{"compound": "Mn2BrF3", "space_group": "P-3m1", "method": "r2SCAN+U+rVV10", "net magnetic moment [μB/atom]": 1.67}
{"compound": "Bi3Mn2O7", "space_group": "P21", "method": "r2SCAN+U", "net magnetic moment [μB/atom]": 0.00}
{"compound": "Mg3MnTe4", "space_group": "Pmn2_1", "method": "r2SCAN+rVV10", "net magnetic moment [μB/atom]": 0.00}
{"compound": "V2CoIr2CuAl2", "space_group": "P-4m2", "method": "r2SCAN", "net magnetic moment [μB/atom]": 0.29}
{"compound": "Ti3AlO", "space_group": "Pm-3m", "method": "r2SCAN", "net magnetic moment [μB/atom]": 0.28}
{"compound": "Zr2Co12Si7", "space_group": "P-6", "method": "r2SCAN", "net magnetic moment [μB/atom]": 0.00}
{"compound": "RbLi4Cu3Cl12", "space_group": "Im-3", "method": "r2SCAN", "net magnetic moment [μB/atom]": 0.10}
{"compound": "Hf2RuB2", "space_group": "P4/mbm", "method": "r2SCAN", "net magnetic moment [μB/atom]": 0.02}
{"compound": "Sc6FeP2", "space_group": "Pmc21", "method": "r2SCAN", "net magnetic moment [μB/atom]": 0.27}
{"compound": "C8H16I4O4U", "space_group": "P2_1/c", "method": "r2SCAN+rVV10", "net magnetic moment [μB/atom]": 0.00}
{"compound": "CeCrOSe2", "space_group": "C2/m", "method": "r2SCAN", "net magnetic moment [μB/atom]": 0.80}
{"compound": "CsRb2NpF6", "space_group": "C2/m", "method": "r2SCAN+U", "net magnetic moment [μB/atom]": 0.40}
{"compound": "Nb2Ni9Pd", "space_group": "P4/mmm", "method": "r2SCAN", "net magnetic moment [μB/atom]": 0.00}
{"compound": "BaCuCrSe3", "space_group": "P2_1/m", "method": "r2SCAN", "net magnetic moment [μB/atom]": 0.00}
{"compound": "Ag2Sc2PaS6", "space_group": "C2/m", "method": "r2SCAN", "net magnetic moment [μB/atom]": 0.00}
{"compound": "Sr2ZnPtO6", "space_group": "R-3", "method": "r2SCAN", "net magnetic moment [μB/atom]": 0.20}
{"compound": "La4Ga3Sn", "space_group": "Pmm2", "method": "r2SCAN", "net magnetic moment [μB/atom]": 0.00}
{"compound": "Co2GeF8", "space_group": "P-1", "method": "r2SCAN+U", "net magnetic moment [μB/atom]": 0.00}
{"compound": "Tl3UI2F6", "space_group": "C2/m", "method": "r2SCAN+U", "net magnetic moment [μB/atom]": 0.08}
{"compound": "KEuPS4", "space_group": "Pnma", "method": "r2SCAN+rVV10", "net magnetic moment [μB/atom]": 1.00}
{"compound": "CrHfSnO6", "space_group": "P-31c", "method": "r2SCAN+U", "net magnetic moment [μB/atom]": 0.22}
{"compound": "BaFeAl3", "space_group": "Pm-3m", "method": "r2SCAN", "net magnetic moment [μB/atom]": 0.00}
{"compound": "Mg2CoRuSb2", "space_group": "Ibam", "method": "r2SCAN", "net magnetic moment [μB/atom]": 0.00}
{"compound": "Fe5Co2", "space_group": "C2/m", "method": "r2SCAN", "net magnetic moment [μB/atom]": 2.44}